Simulation summary

We ran HSE06@PBE on antifluorite Rb₂Se(111) (Fm3̄m) (film thickness 4.6 Å) and found that its calculated smallest direct gap is 2.686 eV. We ran PBEsol on Ta₂Si(101) (I4/mcm) (film thickness 5.9 Å) (remark: doubtful: it includes the strain energy of another functional's geometry) and found that its surface energy per unit area is 2.98 J/m². When a (001) thin film of MnB (around 8 Å in thickness) is calculated with LDA, the net magnetization is 0.72 μB/atom. When ordered Al₁.₅Ga₀.₅O₃ (R3) is calculated with MACE-MPA-0+D3(BJ) (machine-learned potential), the formation energy is -2.96 eV per atom.